## Y₂Mn₃Sb₃O₁₄ (C2/m)
r²SCAN+U results
nearest-neighbour Sb–O distance: 1.92 Å
nearest-neighbour Mn–O distance: 1.94 Å
nearest-neighbour Y–O distance: 2.26 Å

## PuFeH₄ (Cmcm)
DFT-r2SCAN results
nearest-neighbour Fe–H distance: 1.66 Å
nearest-neighbour Pu–H distance: 2.33 Å

## CoNi₂Rh₉ (P4/mmm)
DFT-r2SCAN results
nearest-neighbour Co–Rh distance: 2.64 Å
nearest-neighbour Ni–Rh distance: 2.64 Å
dNN(Rh–Rh): 2.64 Å

## CaAsO3 (P1)
DFT-r2SCAN results
nearest-neighbour As–O distance: 1.69 Å
nearest-neighbour Ca–O distance: 2.24 Å

## LaCuNb2O7Cl (P4/mmm)
r²SCAN+U results
nearest-neighbour Nb–O distance: 1.78 Å
nearest-neighbour Cu–O distance: 1.84 Å
nearest-neighbour La–O distance: 2.67 Å
nearest-neighbour Cu–Cl distance: 2.73 Å

## Fr2SnBi2 (Ibam)
r²SCAN+rVV10 results
nearest-neighbour Sn–Bi distance: 2.93 Å
nearest-neighbour Fr–Sn distance: 4.02 Å

## V₂Rh₅Ga (Pbam)
DFT-r2SCAN results
nearest-neighbour Rh–Ga distance: 2.53 Å
nearest-neighbour V–Rh distance: 2.58 Å

## Ag₂Zn₂Mo₃O₁₂ (P1)
DFT-r2SCAN results
nearest-neighbour Mo–O distance: 1.74 Å
nearest-neighbour Zn–O distance: 1.97 Å
nearest-neighbour Ag–O distance: 2.19 Å

## C₁₈H₈N₄O₂ (C2/m)
r²SCAN+rVV10 results
nearest-neighbour C–H distance: 1.08 Å
nearest-neighbour C–O distance: 1.23 Å
nearest-neighbour C–N distance: 1.31 Å
dNN(C–C): 1.38 Å

## ZnIn₂Bi (R3m)
r²SCAN+rVV10 results
nearest-neighbour Zn–In distance: 2.82 Å
nearest-neighbour Zn–Bi distance: 2.99 Å

## Ti8CoSb2 (C2/m)
DFT-r2SCAN results
nearest-neighbour Ti–Co distance: 2.43 Å
dNN(Ti–Ti): 2.56 Å
nearest-neighbour Ti–Sb distance: 2.80 Å

## Cs2Pb2NpS6 (C2/m)
r²SCAN+rVV10 results
nearest-neighbour Np–S distance: 2.55 Å
nearest-neighbour Pb–S distance: 2.91 Å
nearest-neighbour Cs–S distance: 3.46 Å